Computed values

compound & space group & theory & field gradient Vzz (Cr) [×10²¹ V/m²] & field gradient's asymmetry (Cr) & quadrupole coupling size (Cr) [MHz] & highest NQR line (Cr) [MHz] \\
\hline
V3CrGa2N2 & P3m1 & r2SCAN & 0.43 & 0.60 & 1.57 & 0.831 \\